Computed values

amorphous In-Ga-Zn-O (In:Ga:Zn = 4:1:1), O atom (bonded to 3 In and 1 Zn; 3.97 Å from the defect) at an O vacancy (charge +2; the missing O was bonded to 2 In, 1 Ga and 1 Zn; nearest metals Ga at 2.3 Å, In at 2.3 Å, In at 2.5 Å, Zn at 2.7 Å and In at 3.6 Å)
functional: LAK on r2SCAN geometries
remark: such values missed their lab check; a learned potential made the glass; includes a lasting rearrangement of the glass
quadrupole coupling C_Q of ¹⁷O: 1.33 MHz

self-trapped holes (a peroxide at charge +2) in amorphous Ga-Zn oxide (Ga:Zn = 1:2), on atoms within a few Å of an O site at the top of the valence band, originally bonded to Zn at 1.89 Å, Zn at 1.94 Å, Zn at 1.96 Å, Zn at 1.97 Å
functional: HSE
remark: a learned potential made the glass; not checked against measurements, and a related check on crystals missed; one site in one model
transition level below conduction band (+2/0): 2.46 eV
transition level above valence band (+2/0): 0.31 eV

bare Cu(111), reaction [C2H5O]* + Hf(MeCp)2Me(OMe) → Me* + [C2H5O]Hf(MeCp)2(OMe) (Hf(MeCp)2Me(OMe) = methoxo(methyl)bis(methylcyclopentadienyl)hafnium) at a full inhibitor layer of ethanol (bound by EtOH → C2H5O* + ½ H2; 4.7 per nm²), less one molecule per cell,, 1.48 nm² cell
functional: r2SCAN+rVV10
remark: not checked against measurements; a higher saddle may lie on the way; an unconfirmed saddle
transition-state energy (relative to the separated reactants): 0.20 eV
activation barrier (from the adsorbed state): 1.15 eV

amorphous In-Zn-O with In:Zn = 2:1, metal with the most spin at an O vacancy (charge +1)
functional: r²SCAN
remark: not checked against measurements; a learned potential made the glass; this method's Ga and In couplings were 30 to 70% too small in two measured radicals; the isotropic part lacks core polarization; such forms are almost never the stable ones; most sites may ionize in a larger cell; some sites aren't minima in HSE06
isotropic ¹¹⁵In hyperfine coupling (mean over 11 sites where that is In): 3344 MHz
isotropic ¹¹⁵In hyperfine coupling (lowest of 11 sites where that is In): 1983 MHz
isotropic ¹¹⁵In hyperfine coupling (highest of 11 sites where that is In): 4116 MHz
scatter (1σ) of the isotropic ¹¹⁵In hyperfine coupling (over 11 sites where that is In): 794 MHz
isotropic ¹¹⁵In hyperfine coupling (mean over the 4 sites where it's bonded to 3 O): 3825 MHz
isotropic ¹¹⁵In hyperfine coupling (mean over the 7 sites where it's bonded to 4 O): 3070 MHz

α-quartz SiO$_{2}$ (P3$_{2}$21, trigonal), Na atom occupying a Si lattice site
functional: HSE
remark: the host's gap may be too narrow
transition level above valence band (+1/-1): 2.92 eV
transition level below conduction band (+1/-1): 4.89 eV
transition level above valence band (-1/-3): 4.62 eV
transition level below conduction band (-1/-3): 3.19 eV

bare Si(111)-(2×2) surface with adatoms, reaction SnH4(g) → SnH3* + H* (dissociative adsorption; SnH3 goes to the Si adatom and H to the Si rest atom) at an adatom and the nearest rest atom (bare Si and bare Si), lateral cell area of 1.54 nm²
functional: rev-vdW-DF2//r2SCAN+rVV10
remark: r2SCAN+rVV10 missed its lab check on barriers; a barrierless path may exist; a lower path may exist
activation barrier (from the adsorbed state): 0.13 eV
transition-state energy (relative to the separated reactants): -0.15 eV
overall barrier (largest rise from any state to a later one): 0.13 eV

unsupported (101) thin film of I41/amd anatase TiO$_{2}$ with a thickness of 4 metal-atom layers, 2×1 slab model with a 39 Å² cross section, 2 NH$_{3}$ added to each of its two faces
functional: r2SCAN on r2SCAN+rVV10 geometries
remark: not checked against measurements
surface energy (mean of both faces, relative to the crystal and free NH3 at 0 K): -0.08 J/m2
energy change from the bare film (per NH3 taken up, negative if favorable): -0.903 eV

gaseous MoOI2, name: diiodooxomolybdenum
functional: B2GP-PLYP-D3(BJ)//ωB97X-D3(BJ)
remark: the singlet is spin-contaminated, so the true gap is probably about twice this
electronic energy of the singlet relative to the triplet: 0.26 eV